HSE12 predicts that the (010) facet of Ga4NP2As in Cm (9.3 Å thick film) has an electron affinity of 3.83 eV.
DFT (PBEsol) predicts that the (001) facet of CaMgS2 in Cmcm (8.2 Å thick film) has an electron affinity of 2.06 eV.
SCAN+rVV10 gives the (100) facet of BaCuPS4 in I-4 (16.9 Å thick film) an electron affinity of 2.68 eV.
DFT (r2SCAN) predicts that a two-dimensional crystal of Mo2SSe2Te (remark: doubtful) has an electron affinity of 3.64 eV.
DFT (PBEsol) predicts that the (010) facet of CaH2F4 in Fddd (12.6 Å thick film) has an electron affinity of 1.52 eV.
DFT (LDA) gives a two-dimensional crystal of AsP3 in Pm (1 ML) (remark: doubtful) an electron affinity of 4.04 eV.
vdW-DF2 predicts that the (110) facet of Cs3Au2Br in P4/mmm (8.9 Å thick film) has an electron affinity of 2.49 eV.
DFT (PBEsol) gives the (010) facet of Rb2LiVS4 in Fddd (13.0 Å thick film) an electron affinity of 3.94 eV.
DFT (r2SCAN) predicts that the (11-20) facet of CdZn3S4 in R3m (9.6 Å thick film) has an electron affinity of 3.67 eV.
HISS predicts that the (100) facet of TlSe-type InGaTe2 (8.3 Å thick film) has an electron affinity of 4.82 eV.
DFT (PBEsol) predicts that the (100) facet of KMoPO5Cl in P4/nmm (9.7 Å thick film) has an electron affinity of 4.63 eV.
DFT (PBEsol) predicts that the (100) surface of Li2BaGeO4 in I-42m (10.8 Å film) has an electron affinity of 2.83 eV.
r2SCAN+D3(BJ) gives a two-dimensional crystal of InAlS3 in C2/m (1 ML) an electron affinity of 5.05 eV.
DFT (r2SCAN) predicts that the (100) facet of AgSbS2 in Pnma (12.4 Å thick film) has an electron affinity of 4.84 eV.
DFT (r2SCAN) predicts that the (001) facet of Sr4GaBi in C2/c (12.3 Å thick film) has an electron affinity of 2.45 eV.
HLE16 predicts that the (100) facet of AgCuIn2Se4 in I-42m (5.9 Å thick film) has an electron affinity of 5.95 eV.